Calculated properties

Within PBEsol, LaNbB4 [P6/mmm] is found to have a lowest Γ-point phonon frequency excluding acoustic modes (imaginary reported as negative) of 151.1 cm⁻¹. Within PBEsol, rock-salt YN (biaxially strained by +1.6% in the (110) plane) is found to have a lowest Γ-point phonon frequency excluding acoustic modes (imaginary reported as negative) of 125.7 cm⁻¹. LaGa2 [P6/mmm] (+1% strain applied along the [1-100] axis) was studied in PBEsol, where its lowest Γ-point phonon frequency excluding acoustic modes (imaginary reported as negative) equals 55.06 cm⁻¹. Within EAM (force field), PtPd2Ni6 [C2/m] is found to have a lowest Γ-point phonon frequency excluding acoustic modes (imaginary reported as negative) of 75.53 cm⁻¹. Within SevenNet-l3i5 (machine-learned potential), Ru3Ge [Pm-3m] is found to have a lowest Γ-point phonon frequency excluding acoustic modes (imaginary reported as negative) of 74.80 cm⁻¹. Within PET-OMAD-S (machine-learned potential), Ba4As2S [Fd-3m] is found to have a lowest Γ-point phonon frequency excluding acoustic modes (imaginary reported as negative) of 28.18 cm⁻¹. Within PET-OMat-S (machine-learned potential), V2RhPd [P4/mmm] is found to have a lowest Γ-point phonon frequency excluding acoustic modes (imaginary reported as negative) of 99.28 cm⁻¹. Within SevenNet-0 (machine-learned potential), Rb2TeO2F4 [I4/m] is found to have a lowest Γ-point phonon frequency excluding acoustic modes (imaginary reported as negative) of 51.72 cm⁻¹. Within r2SCAN, NaNi2Ga [P63/mmc] is found to have a lowest Γ-point phonon frequency excluding acoustic modes (imaginary reported as negative) of 26.75 cm⁻¹. Within PBEsol, Ge3Sn2Se2Te3 [C2/m] is found to have a lowest Γ-point phonon frequency excluding acoustic modes (imaginary reported as negative) of -69.74 cm⁻¹. Within PET-OMat-S (machine-learned potential), MgLa2TaO6 [R-3] is found to have a lowest Γ-point phonon frequency excluding acoustic modes (imaginary reported as negative) of 61.36 cm⁻¹. Within WC, SiSn [P63mc] (+3% (0001) biaxial strain, out-of-plane dimension fixed) is found to have a lowest Γ-point phonon frequency excluding acoustic modes (imaginary reported as negative) of 50.08 cm⁻¹. Within rVV10, C10H16O5 [P1] is found to have a lowest Γ-point phonon frequency excluding acoustic modes (imaginary reported as negative) of 61.07 cm⁻¹. hcp Ni [P63/mmc] was studied in PET-OMat-S (machine-learned potential), where its lowest Γ-point phonon frequency excluding acoustic modes (imaginary reported as negative) equals 130.8 cm⁻¹. KInO2 [R-3m] was studied in PBEsol, where its lowest Γ-point phonon frequency excluding acoustic modes (imaginary reported as negative) equals -117.3 cm⁻¹. Within MACE-MPA-0 (machine-learned potential), Sc4Al2O [I4/mmm] is found to have a lowest Γ-point phonon frequency excluding acoustic modes (imaginary reported as negative) of 117.0 cm⁻¹. HfTi3Ge2 [P-3m1] was studied in SevenNet-l3i5 (machine-learned potential), where its lowest Γ-point phonon frequency excluding acoustic modes (imaginary reported as negative) equals 45.28 cm⁻¹. Within WC, Rb2InBiBr6 [Fm-3m] is found to have a lowest Γ-point phonon frequency excluding acoustic modes (imaginary reported as negative) of -31.98 cm⁻¹. Hg3Zn2Se5 [Cm] was studied in PET-MAD-S 1.6 (machine-learned potential), where its lowest Γ-point phonon frequency excluding acoustic modes (imaginary reported as negative) equals 22.26 cm⁻¹. Ge4SeTe3 [Cm] was studied in PET-OMAD-S (machine-learned potential), where its lowest Γ-point phonon frequency excluding acoustic modes (imaginary reported as negative) equals 56.42 cm⁻¹. Within PBEsol, ZrPd2Cu [I4/mmm] is found to have a lowest Γ-point phonon frequency excluding acoustic modes (imaginary reported as negative) of 140.9 cm⁻¹. Mn3CoNi12 [P4/mmm] was studied in MEAM (force field), where its lowest Γ-point phonon frequency excluding acoustic modes (imaginary reported as negative) equals 76.87 cm⁻¹. SrHfTeO6 [P312] was studied in MACE-MPA-0 (machine-learned potential), where its lowest Γ-point phonon frequency excluding acoustic modes (imaginary reported as negative) equals 97.22 cm⁻¹. marcasite FeS2 was studied in r2SCAN, where its lowest Γ-point phonon frequency excluding acoustic modes (imaginary reported as negative) equals 211.7 cm⁻¹.